Calculated properties

TiV2Co9 [P4/mmm]
functional: r²SCAN
volume: 11.1 Å³ per atom

MnRhSn<sub>4</sub> intermetallic [I422, #97]
functional: r²SCAN
volume: 20.2 Å³ per atom

Sc<sub>5</sub>GaAl<sub>4</sub> intermetallic [P4/mmm, #123]
functional: r²SCAN
volume: 19.1 Å³ per atom

Cd2 F10 H1 P1 [P-1, #2]
functional: r²SCAN
volume: 11.1 Å³ per atom